Calculated properties

Q: What does LAK on r²SCAN geometries give for an In atom (with a share of the trapped electrons; neighbours O at 2.18, 2.21, 2.24 and 2.34 Å; nearest metal Zn at 2.72 Å; 3.32 Å from the defect) at interstitial H (charge -1; as a hydroxyl; nearest metals Zn at 2.5 Å, Zn at 2.6 Å, Zn at 2.7 Å, In at 2.9 Å and Zn at 3.2 Å) in amorphous oxide of In and Zn in the atomic ratio 1:1 (remark: such values missed their lab check, which had only other elements; a learned potential made the glass; it may ionize in a larger cell; metals trap two of the electrons, and in HSE06 such forms are almost never as stable as charge +1)?
A: The quadrupole coupling C_Q of ¹¹⁵In is -148 MHz and the field-gradient asymmetry η is 0.76.

Task: estimate the LAK on r²SCAN geometries result for an In atom (bonded to 5 O; 3.53 Å from the defect) at an O vacancy holding two H (charge +2; as one H on metal and a hydroxyl; the missing O was bonded to 4 In; nearest metals In at 2.1 Å, In at 2.1 Å, In at 2.4 Å, In at 2.6 Å and In at 3.5 Å) in am-In₂O₃ (remark: such values missed their lab check, which had only other elements; a learned potential made the glass).
Answer: quadrupole coupling C_Q of ¹¹⁵In 239 MHz

Task: estimate the HSE06 on r²SCAN geometries result for an In atom (bonded to 5 O; to 4 O without the defect; 2.72 Å from the defect) at interstitial H (charge -1; as a hydroxyl; nearest metals Ga at 2.6 Å, In at 2.7 Å, In at 2.9 Å, In at 2.9 Å and Ga at 2.9 Å) in amorphous oxide of In and Ga in the atomic ratio 1:1 (remark: such values missed their lab check, which had only other elements; a learned potential made the glass; metals trap two of the electrons, and in HSE06 such forms are almost never as stable as charge +1).
Answer: quadrupole coupling C_Q of ¹¹⁵In 333 MHz

Q: What does HSE06 on r²SCAN geometries give for an In atom (bonded to 5 O; 2.59 Å from the defect) at interstitial H (charge +1; as a hydroxyl; nearest metals Zn at 2.3 Å, In at 2.6 Å, In at 2.7 Å, In at 2.7 Å and In at 2.8 Å) in amorphous In-Zn oxide (In:Zn = 2:1) (remark: such values missed their lab check, which had only other elements; a learned potential made the glass; the structure isn't a minimum in HSE06)?
A: The quadrupole coupling C_Q of ¹¹⁵In is 137 MHz.

Q: What does LAK on r²SCAN geometries give for an In atom (bonded to 5 O; to 6 O without the defect; 2.61 Å from the defect) at an O vacancy holding two H (charge +2; as one H on metal and a hydroxyl; the missing O was bonded to 1 In and 2 Ga; nearest metals Ga at 1.8 Å, Ga at 2.0 Å, In at 2.6 Å, In at 3.3 Å and In at 3.3 Å) in amorphous oxide of In and Ga in the atomic ratio 2:1 (remark: such values missed their lab check, which had only other elements; a learned potential made the glass; includes a lasting rearrangement of the glass)?
A: The quadrupole coupling C_Q of ¹¹⁵In is 174 MHz.

Q: What does r2SCAN give for an In atom (bonded to 6 O; 3.19 Å from the defect) at interstitial H (charge -1; as a hydroxyl; nearest metals Zn at 2.5 Å, Ga at 2.7 Å, In at 2.7 Å, Zn at 2.7 Å and In at 2.9 Å) in amorphous 3:1:1 indium-gallium-zinc oxide (remark: such values missed their lab check, which had only other elements; a learned potential made the glass; it may ionize in a larger cell; metals trap two of the electrons, and in HSE06 such forms are almost never as stable as charge +1)?
A: The quadrupole coupling C_Q of ¹¹⁵In is -253 MHz and the field-gradient asymmetry η is 0.27.

Q: What does r2SCAN give for an In atom (bonded to 5 O; 3.83 Å from the defect) at an O vacancy (charge 0; the missing O was bonded to 1 In, 2 Ga and 1 Zn; nearest metals In at 1.6 Å, Ga at 1.6 Å, Ga at 2.7 Å, Zn at 3.1 Å and Ga at 3.2 Å) in amorphous 3:2:1 indium-gallium-zinc oxide (remark: such values missed their lab check, which had only other elements; a learned potential made the glass; the structure isn't a minimum in HSE06)?
A: The quadrupole coupling C_Q of ¹¹⁵In is -226 MHz and the field-gradient asymmetry η is 0.53.

Task: estimate the r2SCAN result for an In atom (bonded to 6 O at 2.16 to 2.57 Å) in amorphous 5:1:3 indium-gallium-zinc oxide (no defects, quench #6) (remark: such values missed their lab check, which had only other elements; a learned potential made the glass).
Answer: quadrupole coupling C_Q of ¹¹⁵In -145 MHz and field-gradient asymmetry η 0.82

Task: estimate the r2SCAN result for an In atom (bonded to 5 O; 3.41 Å from the defect) at interstitial H (charge +1; as a hydroxyl; nearest metals In at 2.5 Å, Ga at 2.5 Å, In at 2.6 Å, In at 2.7 Å and Zn at 2.8 Å) in amorphous 3:1:2 indium-gallium-zinc oxide (remark: such values missed their lab check, which had only other elements; a learned potential made the glass).
Answer: quadrupole coupling C_Q of ¹¹⁵In 207 MHz and field-gradient asymmetry η 0.66

Q: What does r2SCAN give for an In atom (bonded to 5 O at 2.01 to 2.56 Å) in amorphous oxide of In and Ga in the atomic ratio 1:2 (no defects, quench #5) (remark: such values missed their lab check, which had only other elements; a learned potential made the glass)?
A: The quadrupole coupling C_Q of ¹¹⁵In is 390 MHz and the field-gradient asymmetry η is 0.41.

Q: What does LAK on r²SCAN geometries give for an In atom (bonded to 6 O; 3.64 Å from the defect) at an O vacancy (charge +2; the missing O was bonded to 1 Ga and 3 Zn; nearest metals Ga at 1.8 Å, Zn at 2.0 Å, Zn at 2.3 Å, Zn at 2.5 Å and Ga at 2.9 Å) in amorphous In-Ga-Zn oxide (In:Ga:Zn = 1:1:4) (remark: such values missed their lab check, which had only other elements; a learned potential made the glass)?
A: The quadrupole coupling C_Q of ¹¹⁵In is -228 MHz.

Task: estimate the HSE06 on r²SCAN geometries result for an In atom (bonded to 5 O; 2.27 Å from the defect) at an O vacancy holding two H (charge 0; as two H on metals; the missing O was bonded to 3 In; nearest metals In at 1.8 Å, In at 2.3 Å, In at 2.4 Å, In at 3.1 Å and In at 3.3 Å) in amorphous oxide of In and Zn in the atomic ratio 5:1 (remark: such values missed their lab check, which had only other elements; a learned potential made the glass).
Answer: quadrupole coupling C_Q of ¹¹⁵In 309 MHz